Q: What does HSE06 give for La on Hf's site next to Zr on Hf's site in HfO2 (Pca21) (charge 0, spin 1/2, about C1 symmetry, nucleus: Zr with 7 O at 1.98 to 2.31 Å, part of the defect, 3.69 Å from the atom with the most spin) (remark: a lower, rearranged state exists; the isotropic part is numerically unsure by about 3 MHz; the electron may be partly the host's own; the isotropic part lacks core polarization)?
A: The ⁹¹Zr principal hyperfine coupling constant of smallest magnitude is 0.02 MHz, the ⁹¹Zr hyperfine interaction tensor eigenvalue of second-largest magnitude is 0.20 MHz and the A(⁹¹Zr) principal value (largest in magnitude) is 0.34 MHz.

Task: estimate the HISS + one-dimensional multiphonon theory with HSE06 coupling result for the complex formed by a N vacancy and a substitutional Hf impurity at the Si site in beta-trisilicon tetranitride (N site type: 3 × Si at mean 1.74 Å, spin polarization 0 μB at q = -1 and 1 μB at q = -2, metastable minimum used for q = -1) (remark: depends on where the coupling is taken; such values missed their lab check badly, and real capture can be far faster).
Answer: σn (direct multiphonon, 300 K, q = -1) 2.8e-19 cm²

Task: estimate the harmonic transition-state theory on r2SCAN+rVV10//rev-vdW-DF2 result for the elementary step MoOF₄* → MoOF₃* + F* on C₂H₅-covered Mo(110) with 3.6 preadsorbed C₂H₅ per nm² (periodic surface cell of 1.12 square nanometres) (remark: the same calculation in rev-vdW-DF2 missed its lab check on clean surfaces' barriers; the layer rearranges into a higher form than its reference, and a lower one may exist; it may split as it lands; the barrier may be too high, as the path starts above the reactants' lowest state; may be too fast, as any rise to the separated fragments isn't counted).
Answer: log10 of the forward rate constant in s⁻¹ at 200 °C 6.4, log10 of the forward rate constant in s⁻¹ at 300 °C 7.7 and log10 of the forward rate constant in s⁻¹ at 400 °C 8.6

Q: What does r²SCAN give for an O atom (bonded to 2 Ga and 1 Zn; 3.02 Å from the defect) at an O vacancy with two H 3.4 and 5.8 Å away (charge +2; as one H on metal and a hydroxyl; the missing O was bonded to 2 Ga and 1 Zn; the metals nearest to the vacant site are Ga at 1.7 Å, Ga at 2.0 Å, Zn at 2.2 Å, Ga at 3.3 Å and Zn at 3.4 Å) in amorphous Ga-Zn-O with Ga:Zn = 2:1 (remark: not checked against measurements; a learned potential made the glass; includes a lasting rearrangement of the glass; without the cell's charged background, about 0.2 eV higher per unit of positive charge; with the core hole its sign may differ)?
A: The initial-state O 1s core-level binding energy shift relative to the O average in the defect-free film is 0.06 eV and the defect-induced initial-state shift in the O 1s binding energy of the same atom is 0.33 eV.

Task: estimate the HISS + transition-state theory with r2SCAN prefactors result for V_O in a-In-Ga-Zn-O (In:Ga:Zn = 2:3:1) (number of atoms: 174, sample index: 4) (remark: a learned potential made the glass; not checked against measurements; corrected for the glass's own relaxation).
Answer: Arrhenius Ea of defect diffusivity D, charge +2, 100–400 °C 1.33 eV and log10 of the Arrhenius prefactor of the diffusivity in cm²/s for charge +2 between 100 and 400 °C -1.1

Task: estimate the PW6B95-D3(BJ)//ωB97X-D3(BJ) result for the metathesis reaction RuCl₄ + AlI₃ → RuCl₃I + AlClI₂ in the gas phase (remark: not checked against measurements; a ground state's spin is unsure).
Answer: 298 K enthalpy of the transition structure for elementary step 2 of 2 on the singlet PES relative to infinitely separated reactants -95.7 kJ mol⁻¹

Task: estimate the transition-state theory on HSE06-D3(BJ)//r2SCAN+rVV10 result for the reaction O-Mn(iPr-amd)* + H2O → O-Mn(OH)* + HiPr-amd (co-reactant's ligand exchange; following O-H* + Mn(iPr-amd)2 → O-Mn(iPr-amd)* + HiPr-amd; the grafted Mn is bonded to one O and one OH of the surface; iPr-amd = N,N'-diisopropylacetamidinato) on alpha-cristobalite SiO₂ (101) surface, single silanol coverage 4.9 /nm² (1.63 nm² simulation cell) (remark: r2SCAN+rVV10 missed its lab check on barriers; a higher saddle may lie on the way; a lower path may exist; the products lie above the transition state; the saddle may be that of another motion).
Answer: log10 of the surface reaction rate constant in s⁻¹, starting from the adsorbed state, at 300 °C 9.0 and log10 of the surface reaction rate constant in s⁻¹, starting from the adsorbed state, at 400 °C 9.9

Task: estimate the r²SCAN result for an O atom (neighbours In at 2.10 Å (which has 5 O), In at 2.15 Å (6 O), In at 2.23 Å (6 O); 1.64 Å from the defect) at an O vacancy holding one H (charge +1; as H on metal; the missing O was bonded to 4 In; nearest metals In at 2.3 Å, In at 2.4 Å, In at 2.5 Å, In at 2.5 Å and In at 3.0 Å) in amorphous In₂O₃ (remark: such values missed their lab check; a learned potential made the glass).
Answer: C_Q (e²qQ/h) of ¹⁷O 3.61 MHz and electric-field-gradient (EFG) asymmetry η 0.31

Task: estimate the PW6B95-D3(BJ)//ωB97X-D3(BJ) result for the product complex of the gas-phase ligand exchange GeCl3CH2CH3 + Zn(C2H5)2 → GeCl2(CH2CH3)2 + Zn(C2H5)Cl (singlet) (remark: not checked against measurements).
Answer: enthalpy minus the summed enthalpies of the isolated reactants, all at 298 K -135.7 kJ mol⁻¹

Q: What does r²SCAN give for a substitutional Sc impurity at the Si site in moly disilicide (I4/mmm, No. 139) (remark: not checked against measurements; may not be converged with the cell's size)?
A: The Sc impurity formation energy, referenced to bulk Sc and bulk Si is 1.09 eV.

Task: estimate the r2SCAN on HSE06 geometries result for a B-on-N antisite in hexagonal boron nitride (charge +1, S = 1/2, close to C1 site symmetry, experimental lattice parameters) (remark: the state is in doubt).
Answer: net spin magnetization summed over all B sites 0.77 electrons and net spin magnetization summed over all N sites 0.23 electrons

Task: estimate the ωB97M-V//r2SCAN+rVV10 result for a neutral As atom on N's site in H-covered GaN(0001) (H on three top atoms in four, 1.05 nm² cell) (remark: r2SCAN+rVV10 missed its lab check; includes a rearrangement of the surface).
Answer: segregation energy from layer 6 to layer 4, negative if favorable -0.34 eV

Q: What does r2SCAN+rVV10//rev-vdW-DF2 give for SiH2I2 adsorbed on Si-terminated CoSi2(111) precovered with 2.7 Me-amd per nm² (1.49 nm² cell, Me-amd: N,N'-dimethylacetamidinate) (remark: the same calculation in rev-vdW-DF2 missed its lab check on clean surfaces; the layer has a lower arrangement that the search missed; the clean surface's cell may differ in width)?
A: The change in adsorbate binding energy from the clean surface (positive = weakened, negative = strengthened) is -0.18 eV.

Task: estimate the binary-encounter-Bethe (BEB) theory on G0W0 levels//ωB97X-D3(BJ) result for gaseous W(C2Me2)(CO)5 (name: (2-butyne)pentacarbonyltungsten) (remark: not checked against measurements).
Answer: electron-impact total ionization cross section (TICS) at 50 eV 29.6 Å², electron-impact total ionization cross section (TICS) at 70 eV 31.8 Å², electron-impact total ionization cross section (TICS) at 100 eV 31.5 Å², electron-impact total ionization cross section (TICS) at 200 eV 25.8 Å², electron-impact total ionization cross section (TICS) at 500 eV 15.5 Å² and electron-impact total ionization cross section (TICS) at 1000 eV 9.52 Å²

Task: estimate the harmonic transition-state theory on rev-vdW-DF2 result for the reaction CH3CH2I* → C2H5* + I* on Ir(111) precovered with 2.9 CH2CHCH2 per nm² (1.03 nm² cell) (remark: this method missed its lab check on clean surfaces' barriers; the program warned about an electronic state; the layer rearranges into a higher form than its reference, and a lower one may exist).
Answer: log10 of the forward rate constant in s⁻¹ at 200 °C 7.9, log10 of the forward rate constant in s⁻¹ at 300 °C 8.8, log10 of the forward rate constant in s⁻¹ at 400 °C 9.5 and log10 of the reverse rate constant in s⁻¹ at 300 °C, per site at unit coverages -2.1

Q: What does r²SCAN give for Fe at the coincidence interface of Mo(110) with Ti-terminated TiN(111) (most stable site, one solute atom per 0.98 nm², matched at 14:13 surface cells, rotated by 0.8°, TiN strained by 0.2% and -2.7%) (remark: an idealized interface, with no sites tried inside the TiN)?
A: The shortest Fe–Mo interatomic distance involving the solute is 2.68 angstrom, the shortest Fe–Ti interatomic distance involving the solute is 2.69 angstrom, the shortest Fe–N interatomic distance involving the solute is 3.56 angstrom, the Bader partial charge of the Fe impurity atom is -0.31 e, the μ_Hirshfeld(Fe solute) is 2.77 μB and the Voronoi polyhedral volume of the Fe solute atom is 15.9 Å^3.

Task: estimate the PBEsol on r2SCAN geometries result for Ru migration by the vacancy mechanism in NbSi2 (P6222) (on Nb's site, paired with a vacancy of Nb) (remark: not checked against measurements).
Answer: vacancy–solute binding energy, positive for attraction 0.35 eV

Task: estimate the HSE06 on r2SCAN geometries result for a Ga atom (bonded to 4 O at 1.76 to 1.95 Å) in amorphous In-Ga oxide (In:Ga = 2:1) (defect-free, quenched sample 7) (remark: such values missed their lab check; a learned potential made the glass).
Answer: ⁷¹Ga quadrupole coupling C_Q (eQV_zz/h) -28.0 MHz

Q: What does r2SCAN+rVV10 on rev-vdW-DF2 geometries give for an ordered monolayer of the carboxylic acid C13H10O2 (R-COOH → RCOO* + ½ H2, R = biphenyl-4-yl) on bare Pt(111) (5 molecules per nm², 2 per cell) (remark: this kind of calculation missed its lab check; such changes were mostly too negative)?
A: The work function difference (coated minus uncoated) is -2.43 eV.

Task: estimate the r2SCAN+rVV10 result for the band of the antisymmetric Ge-Si stretch of SiH bonded to two Ge and Si (mixed with the motion of the slab's own bonds; one mode per cell) at the reacting site after the step SiH2* → SiH* + H* (bridging neighbouring atoms of two dimers in one row (Ge and Ge)) on otherwise bare Si(001)-2×1 (slab model with a cell area of 2.4 nm²) (remark: not checked against measurements; the product may have lower forms).
Answer: out-of-plane IR intensity per cell 0.1 km/mol

Q: What does B3LYP-D4/C-PCM give for the third transition state in the aqueous cleavage of the Ge-N bond of GeF3-NH2 (a cluster model of the oxidised surface of a nitride of Ge) by HCl (3 further explicit waters, etchant at 1 mol/L, its parts already together, associative path; at this point: Ge-O forms)?
A: The distance between the central Ge and the leaving N is 1.953 angstrom, the imaginary frequency (absolute value) is 99 cm⁻¹, the internuclear distance of the nascent Ge–O bond is 3.132 angstrom and the ∠(incoming group···central atom–leaving group) is 61 °.

Task: estimate the HSE06 on r2SCAN geometries result for an In atom (bonded to 5 O; 2.95 Å from the defect) at interstitial H (charge -1; as a hydroxyl; nearest metals Zn at 2.5 Å, Zn at 2.5 Å, In at 2.6 Å, In at 2.9 Å and In at 3.1 Å) in amorphous In-Zn-O with In:Zn = 1:1 (remark: such values missed their lab check, which had only other elements; a learned potential made the glass; it may ionize in a larger cell; metals trap two of the electrons, and in HSE06 such forms are almost never as stable as charge +1; includes a lasting rearrangement of the glass).
Answer: ¹¹⁵In NMR quadrupolar coupling parameter C_Q 298 MHz

Task: estimate the RPBE on r2SCAN+rVV10 geometries result for a single Cr adatom on free-standing pristine monolayer 1H-WSe₂ under 4% biaxial tensile strain (remark: the same calculation in r2SCAN+rVV10 missed its lab check; the top is a crossing of two electronic states).
Answer: energy at the top of the pass-through barrier, relative to the atom far from the sheet 0.23 eV

Task: estimate the r²SCAN result for S on As's site next to a vacancy of Ga in zinc-blende GaAs (F-43m) (charge 0, C3v symmetry, atom: the defect's S, with 3 Ga as neighbours) (remark: the ground state's spin is unsure; a nearby empty level may soften the modes too much; another spin is lower in r2SCAN).
Answer: highest single-atom vibrational wavenumber with all other atoms frozen 273 cm⁻¹, middle principal Einstein frequency of the atom with the rest of the lattice held fixed 272 cm⁻¹ and Einstein wavenumber along the softest principal axis (all other atoms fixed) 187 cm⁻¹

Task: estimate the ωB97M-V//ωB97X-D3(BJ) result for an intermediate of the gas-phase ligand exchange WOF4 + BCl3 → WOClF3 + BCl2F (singlet, with both the old and the new bonds) (remark: not checked against measurements).
Answer: enthalpy minus the summed enthalpies of the isolated reactants, all at 298 K -0.5 kJ mol⁻¹

Task: estimate the r2SCAN+rVV10 result for the reaction B2H6(g) → BH3* + BH3(g) (dissociative adsorption; one BH3 stays on the Ge atom) at the two atoms of one dimer (bare Ge and bare Sn) on otherwise H-covered Ge(001) with a (2×1) reconstruction (2.56 nm² simulation cell) (remark: not checked against measurements).
Answer: adsorption energy of the reactant before it reacts (negative values mean binding) -0.33 eV, reaction energy with both reactants and products at infinite separation 1.07 eV and reaction energy from separated reactants to separated products, best site found 0.85 eV

Q: What does RPBE give for the Mg_Si substitutional defect at the (112) symmetric [11̄0]-tilt grain boundary in C11b WSi₂ (1 solute atom per 0.82 nm²) (remark: not checked against measurements; the solute relaxes over 1 Å off that site)?
A: The impurity segregation energy at the most favourable site with respect to a substitutional lattice site in bulk WSi₂ (negative = exothermic) is -0.55 eV.

Q: What does HSE06 give for a regular Si-O bond near the interface of SiO2 on relaxed Si0.25Ge0.75(001) (2.1 Å into the amorphous SiO2 from interface 1, total charge 0, reaction: among the atoms of Si-O + H2, a step that breaks Si-O and H-H and forms Si-H and O-H) (remark: one path at one site in one model; a more direct path may be much lower; not checked against measurements)?
A: The apparent reaction barrier measured from the isolated neutral site and gaseous H₂ is 3.10 eV.

Q: What does r2SCAN + Landauer transport give for Zn at the Σ11 (332) symmetric tilt boundary about [11̄0] in fcc Cu (replacing Cu, 3.34 solute atoms per nm²) (remark: this method missed its lab check on pure metals' clean boundaries; may not be converged)?
A: The change in specific resistance relative to the clean grain boundary is 0.004 fΩ m², the RA product is 0.186 fΩ m², the mean electron reflectivity is 17.3 % and the Landauer conductance divided by cross-sectional area is 0.9282 ×10¹⁵ S/m².

Task: estimate the PBE0-D3(BJ)//ωB97X-D3(BJ) result for the gas-phase reaction MoOClI₃ + HI → MoOI₄ + HCl (remark: the same calculation in ωB97M-V missed its lab check on transition metals' reaction enthalpies).
Answer: 298 K reaction enthalpy 0.3 kJ mol⁻¹

Task: estimate the HSE06 result for Cl_i in a-In-Ga-Zn-O (In:Ga:Zn = 5:1:3) (mean over sites, Fermi level at the conduction band minimum, against ½Cl₂) (remark: a learned potential made the glass; not checked against measurements).
Answer: defect formation energy, q = -1 -0.46 eV

Task: estimate the r2SCAN+rVV10 on r2SCAN geometries result for the recoil ejection of H from the surface of hydrogen-terminated Si₀.₅Ge₀.₅ (100)-(2×1) with singly capped dimer atoms, modified by adding 4.9 × 10¹⁴ cm⁻² of HF (H bonded to 1 surface Ge atom and 0.91 Å lower than the highest atom, initial velocity along the outward normal, 1.22 nm² supercell, T = 0 K) (remark: not checked against measurements).
Answer: frozen-geometry removal energy E_rem of neutral H 3.43 eV